Compound, System, Method, Remark, Fermi contact term for ¹¹⁵In [MHz], Smallest-magnitude principal value of the ¹¹⁵In hyperfine tensor [MHz], ¹¹⁵In hyperfine coupling tensor principal component (intermediate in magnitude) [MHz], Principal value of A(¹¹⁵In) with the largest magnitude [MHz]
amorphous InGaZnO4, "In atom (neighbours O at 2.10, 2.13, 2.15, 2.18, 2.29 and 2.31 Å; nearest metal Zn at 3.10 Å; 4.4 Å from the defect) at an O vacancy holding one H (charge 0; as H on metal; the missing O was bonded to 1 In, 1 Ga and 1 Zn; nearest metals Ga at 1.6 Å, In at 1.8 Å, Ga at 2.6 Å, Ga at 3.5 Å and Ga at 3.6 Å)", HSE06 on r²SCAN geometries, not checked against measurements; a learned potential made the glass; the structure isn't a minimum in HSE06; this method's Ga and In couplings were 30 to 70% too small in two measured radicals; the isotropic part lacks core polarization; this form is never the stable one in HSE06, 60.4, 59.0, 59.4, 62.9